Calculated properties

crystal, symmetry, system, functional, result
AlSiTe3, P-31m, -, r2SCAN+D4, formation energy from the elements -0.33 eV atom⁻¹
Mo₃Ba₆TeO₁₈, #146, -, HSE06, magnetic moment per atom 0.00 μ_B/atom
VCdO₃Cl, #62, -, HSE06, volume per atom 16.8 Å^3/atom
Ag2GeTe2Se, Cmc21, -, HSE06 with spin-orbit coupling, computed band gap 0.53 eV
Ti₇Mg₁₆SiO₃₂, #5, (221̄)-oriented surface, r2SCAN, γ_surf 1.21 J/m^2
Li2BaS2, P-3m1, -, r2SCAN, bulk modulus K 40 GPa
SrGa₂O₄ (strontium gallate), #14, -, "r2SCAN, from the elastic constants", vL (polycrystal) 5.26 km/s; shear-wave speed in the polycrystal 2.80 km/s; ΘD (elastic) 382 K
Zn5SeS4, I-4m2, -, r2SCAN+rVV10, magnetic moment per atom 0.00 μ_B/atom
Al₄Fe₅, #139, (301)-oriented surface, r2SCAN, electron work function 4.62 eV
WGdSi, #129, -, r2SCAN, magnetic moment per atom 2.53 μ_B/atom
Pb₄Sb₂Te₂S₅, #166, -, r2SCAN+rVV10, formation energy from the elements -0.48 eV atom⁻¹
PtSbI, #59, "(001)-oriented surface, slab: large", the study of adsorption in HSE06+D4 (starting from r2SCAN+rVV10's structures), CO adsorption energy (HSE06+D4) -0.16 eV
Pd5Cu2Sb, I4/mmm, -, r2SCAN, mass per unit volume 11.05 g cm⁻³; energy above the convex hull of competing phases 6 meV/atom; atomisation energy per atom 4.12 eV atom⁻¹; density of states at the Fermi level 0.52 per eV per atom
Ru₃MoY₂, #166, -, r2SCAN+rVV10, mass per unit volume 8.87 g cm⁻³; energy above the convex hull of competing phases -22 meV/atom; atomisation energy per atom 6.07 eV atom⁻¹; density of states at the Fermi level 0.66 per eV per atom
Ni₄TmGe, #65, (010)-oriented surface, RPBE, ΔE_H (RPBE) -0.55 eV; ΔE_O (RPBE) -1.37 eV; difference in energy of adsorption (H minus O) at the GGA-RPBE level 0.82 eV
MnNdO₄, #141, -, r2SCAN, elongation of the equilibrium crystal shape 2.14; Wulff shape flatness 1; percentage of total facet area from the dominant form in the equilibrium morphology 73 %; area-averaged γ of the equilibrium crystal shape (ECS) 0.72 J/m^2; formation energy of a 5 nm nanoparticle -2.501 eV atom⁻¹; sphericity of the equilibrium crystal shape 0.806
Ni₆ErGe₄, #187, -, r2SCAN, lowest formation energy of an AB + BA antisite defect pair 1.80 eV
VMg₄O₅, #87, -, r2SCAN+rVV10, me* 0.39 m_e
Sn₂ZnCdCu₄S₈, #111, -, HSE06, lowest formation energy of an AB + BA antisite defect pair -0.10 eV
Cr₂SrO₄, #59, -, HSE06, formation energy from the elements -2.58 eV atom⁻¹
Sr4As2O, I4/mmm, -, HSE06, computed minimum direct band gap 1.90 eV; computed band gap in the presence of spin-orbit coupling 1.74 eV
Na₂SnSe₂O₈, #166, -, r2SCAN, magnetic moment per atom 0.00 μ_B/atom
Hf₂Ge, #140, -, PBEsol, volume per atom 18.8 Å^3/atom
BiY₆S₃, #11, -, r2SCANh, volume per atom 25.7 Å^3/atom